Calculated properties

crystal	system	functional	remark	top-interface CBO shift from the stoichiometric-interface value [eV]
Rh(111)/Pca2_1-Hf$_{0.5}$Zr$_{0.5}$O$_{2}$(111)/Rh(111) junction in short circuit	6 cation planes thick, ordered alloy, fcc Rh strained to fit the film, abrupt single-domain model, polarization counted from cubic fluorite, with 1/2 O removed and 1/2 N added for each outermost cation at its top interface, polarized toward the top interface	r2SCAN+rVV10	not checked against measurements	-0.44
Pt(111)/Pca2_1-Hf$_{0.5}$Zr$_{0.5}$O$_{2}$(111)/Pt(111) junction in short circuit	6 cation planes thick, ordered alloy, fcc Pt strained to fit the film, abrupt single-domain model, polarization counted from cubic fluorite, with W in place of all the outermost cations and 1 O added for each outermost cation at its top interface, polarized away from the top interface	TASK on r2SCAN+rVV10 geometries	not checked against measurements; an electrode reconstructed; sensitive to spin; the film became distorted at an interface; an electrode reconstructed in the reference capacitor	-0.22
a shorted capacitor of polar (Pca21) ZrO2 (001) between W(110) electrodes	8 cation planes thick, bcc W strained to fit the film, abrupt single-domain model, polarization counted from cubic fluorite, with 1/2 O added for each outermost cation at its top interface, polarized toward the top interface	r2SCAN+rVV10	not checked against measurements	-0.67
a shorted capacitor of polar (Pca21) Hf0.5Zr0.5O2 (001) between O-ended IrO2(100) electrodes	8 cation planes thick, ordered alloy, rutile IrO2 strained to fit the film, abrupt single-domain model, polarization counted from cubic fluorite, with 1 O added for each outermost cation at its top interface, polarized toward the top interface	PBEsol on r2SCAN+rVV10 geometries	not checked against measurements; carriers spilled into the film in r2SCAN+rVV10, so barriers and fields reflect a pinned band edge, not the interface; the reference film became distorted at an interface	3.07
wurtzite Al$_{0.67}$Sc$_{0.33}$N(0001) capacitor with short-circuited W(110) electrodes	8 cation planes thick, ordered alloy with zigzag chains of the rarer cation, bcc W strained to fit the film, abrupt single-domain model, with 1 N added for each outermost cation at its top interface, polarized toward the top interface	PBEsol on r2SCAN+rVV10 geometries	not checked against measurements	0.40
shorted FeCAP made of (001)-oriented Pca21 Hf$_{0.5}$Zr$_{0.5}$O$_{2}$ and Mo(110) electrodes	8 ML (cation planes), ordered, bcc Mo strained in-plane to the film, sharp interfaces, single domain, cubic-fluorite reference for P, top-interface terminal cations all swapped for Nb with 1/2 extra O each, P away from the top interface	PBEsol on r2SCAN+rVV10 geometries	not checked against measurements	0.50
shorted FeCAP made of (111)-oriented Pca21 Hf$_{0.5}$Zr$_{0.5}$O$_{2}$ and Ru(0001) electrodes	6 cation planes thick, ordered alloy, hcp Ru strained to fit the film, single domain, polarization counted from cubic fluorite, with Ga in place of all the outermost cations and 1/2 O removed for each outermost cation at its top interface, polarized away from the top interface	RPBE on r2SCAN+rVV10 geometries	not checked against measurements	0.37
shorted FeCAP made of (111)-oriented Pca21 ZrO$_{2}$ and Ru(0001) electrodes	6 cation planes thick, hcp Ru strained to fit the film, abrupt single-domain model, polarization counted from cubic fluorite, with 1/2 O added for each outermost cation at its top interface, polarized toward the top interface	RPBE on r2SCAN+rVV10 geometries	not checked against measurements	0.33
short-circuited Ru/wz-AlN/Ru heterostructure with all layers (0001)-oriented	8 cation planes thick, hcp Ru strained to fit the film, abrupt single-domain model, with 1/3 H added for each outermost cation at its top interface, polarized away from the top interface	PBEsol on r2SCAN+rVV10 geometries	not checked against measurements; sensitive to the k-mesh; sensitive to the k-mesh in the reference capacitor	0.05
wurtzite AlN(0001) capacitor with short-circuited Pt(111) electrodes	8 cation planes thick, fcc Pt strained to fit the film, abrupt single-domain model, with 1 N added for each outermost cation at its top interface, polarized away from the top interface	PBEsol on r2SCAN+rVV10 geometries	not checked against measurements; an electrode reconstructed; an electrode reconstructed in the reference capacitor	0.52
ferroelectric Pca2_1 Hf$_{0.5}$Zr$_{0.5}$O$_{2}$(001) film sandwiched between Ta-terminated TaN(111) electrodes under short-circuit conditions	8 cation planes thick, ordered alloy, rock-salt TaN strained to fit the film, abrupt single-domain model, polarization counted from cubic fluorite, with 1/2 O removed and 1/2 N added for each outermost cation at its top interface, polarized away from the top interface	r2SCAN+rVV10	not checked against measurements; an electrode reconstructed; an electrode reconstructed in the reference capacitor	0.34
shorted FeCAP made of (001)-oriented Pca21 ZrO$_{2}$ and Mo(110) electrodes	8 cation planes thick, bcc Mo strained to fit the film, abrupt single-domain model, polarization counted from cubic fluorite, with 1 O added for each outermost cation at its top interface, polarized toward the top interface	LDA on r2SCAN+rVV10 geometries	not checked against measurements	0.04
shorted FeCAP made of (001)-oriented Pca21 Hf$_{0.5}$Zr$_{0.5}$O$_{2}$ and W(110) electrodes	abrupt-interface single-domain slab with 8 cation planes, ordered cation arrangement, film lattice imposed in plane on bcc W, zero of polarization at cubic fluorite, 1/6 O inserted at the top interface per topmost cation, P toward the top electrode	TASK on r2SCAN+rVV10 geometries	not checked against measurements	-0.05
ferroelectric Pca2_1 ZrO$_{2}$(001) film sandwiched between Ti-terminated TiN(111) electrodes under short-circuit conditions	8 cation planes thick, rock-salt TiN strained to fit the film, abrupt single-domain model, polarization counted from cubic fluorite, with 1 O added for each outermost cation at its top interface, polarized toward the top interface	PBEsol on r2SCAN+rVV10 geometries	not checked against measurements; a band edge is near the Fermi level in r2SCAN+rVV10, so carriers may spill into the film in the reference capacitor; electrons in the film probably pin an interface's barrier in the reference capacitor	0.75
zero-bias junction of w-AlN(0001) with Ti-terminated TiN(111) on both sides	8 cation planes thick, rock-salt TiN strained to fit the film, abrupt single-domain model, with 1/3 N removed for each outermost cation at its top interface, polarized away from the top interface	r2SCAN+rVV10	not checked against measurements; sensitive to spin in the reference capacitor	-0.92
shorted SrRuO$_{3}$(001)/PbTiO$_{3}$(001)/SrRuO$_{3}$(001) MFM stack (tetragonal P4mm ferroelectric, RuO$_{2}$ electrode termination)	PbO-terminated, 17 cation planes, SrRuO$_{3}$ cubic perovskite electrodes strained to the film, abrupt single domain, full Ca substitution in the top terminal plane, P toward the bottom interface	PBEsol on r2SCAN+rVV10 geometries	not checked against measurements; sensitive to spin; a band edge is near the Fermi level in r2SCAN+rVV10, so carriers may spill into the film; a band edge is near the Fermi level in r2SCAN+rVV10, so carriers may spill into the film in the reference capacitor	0.14
zero-bias junction of w-Al$_{0.67}$Sc$_{0.33}$N(0001) with Ti-terminated TiN(111) on both sides	8 cation planes thick, ordered alloy with zigzag chains of the rarer cation, rock-salt TiN strained to fit the film, abrupt single-domain model, with 1/3 N removed and 1/3 O added for each outermost cation at its top interface, polarized away from the top interface	PBEsol on r2SCAN+rVV10 geometries	not checked against measurements; the electrode is strained by up to 5.6%; a band edge may be pinned at the Fermi level	-0.31
a shorted capacitor of tetragonal (P4mm) PbTiO3 (001) between Pt(001) electrodes	17 cation planes thick, ending in TiO2, fcc Pt strained to fit the film, abrupt single-domain model, with Al in place of all the outermost cations at its top interface, polarized toward the top interface	r2SCAN+rVV10	not checked against measurements; carriers spilled into the film in r2SCAN+rVV10, so barriers and fields reflect a pinned band edge, not the interface	-0.46